Simulation summary

Formula & Space group & Method & Result \\
\hline
hexagonal V2MoN3 & P-62m, #189 & r2SCAN & K0 361 GPa \\
triclinic Sn4MoO11 & P-1, #2 & HSE06 & calculated smallest direct gap 3.34 eV; calculated E_gap with SO coupling 3.34 eV \\